Simulation summary

FrCrV₂O₇ (space group P2/c) / r²SCAN+U / electron DOS effective mass 8.4 m₀ / N_C (300 K) 6.1e+20 cm^-3 / gap to the next-higher conduction band in the same spin channel 0.00 eV / energy separation to the opposite-spin conduction band minimum 0.00 eV / hole effective mass m_h* 13 m₀ / hole DOS effective mass 14 m₀